Calculated properties

Within HSE06 hybrid DFT, a neutral missing O atom (VO) (site 2 of 4) in Ti3GeO8 [P2] (24-atom cell) is found to have a mean outward displacement of first-shell atoms from the defect site of -0.071 Å and a max. displacement of host atoms of 0.639 Å. Within HSE06 hybrid DFT, a Ge-on-B substitution (GeB) in Ba2BO3Br [P-3m1] (1 in 6) is found to have a calculated maximum bandgap in the neighbourhood of the Fermi energy of 2.301 eV, a calculated gap between the highest occupied and lowest unoccupied levels of 1.902 eV, a total magnetic moment per cell of 1 Bohr magnetons and a maximum spin magnetic moment on a single atom of 0.304 Bohr magnetons. The (001) surface of Pb2SeO4F2 [C2/c] (8.3 Å film) was studied in r2SCAN meta-GGA, where its E_vac − E_CBM equals 2.3 eV. An Y-on-Sc substitution (YSc) (15-fold site) in Sc5Si3 [P63/mcm] (1 in 30) was studied in HSE06 hybrid DFT, where its N(E) within ~0.4 eV of EF equals 0.433 states/eV per atom. Within GGA-PBEsol, a neutral missing Si atom (VSi) (next to 3 C and 1 Ge) in ordered Si1.5Ge0.5C [C222] (24-atom cell) (remark: doubtful: a label or description may not fit the structure that was computed) is found to have a N(E) within ~0.4 eV of EF of 0.086 states/eV per atom. A neutral missing Pd atom (VPd) (next to 3 In and 9 Pd) in Pd5In [R32] (24-atom cell, Pd-rich) was studied in rev-vdW-DF2 (remark: doubtful: it includes the strain energy of another functional's geometry), where its defect formation energy equals 1.0 eV. Within r2SCAN meta-GGA, a neutral N vacancy (2-fold site) in RbLaSiC4N8 [I-4] (30-atom cell) is found to have a total magnetic moment per cell of 1 Bohr magnetons and a maximum spin magnetic moment on a single atom of 0.195 Bohr magnetons. A Cd-on-Sn substitution (CdSn) in Cu4ZnSn [F-43m] (1 in 4) was studied in HSE06 hybrid DFT, where its N(E) within ~0.4 eV of EF equals 0.310 states/eV per atom.